When gas-phase silyl group transfer between IrCl(CO)<sub>3</sub> and Si<sub>2</sub>Cl<sub>6</sub> producing Ir(SiCl<sub>3</sub>)(CO)<sub>3</sub> and SiCl<sub>4</sub> is calculated with r²SCAN-D4//ωB97X-D3(BJ) (remark: not checked against measurements), the transition-state enthalpy at 298 K (relative to the separated reactants, singlet path, step 1 of 2) is 99.7 kJ/mol. When the gas-phase oxygen transfer Cu(acac) + N2O → CuO(acac) + N2 (acac: acetylacetonate) is calculated with ωB97M-V//ωB97X-D3(BJ) (remark: this method missed its lab check on activation energies; a far lower saddle may exist), the transition-state enthalpy at 298 K (relative to the separated reactants, triplet path, step 2 of 2) is 76.7 kJ/mol.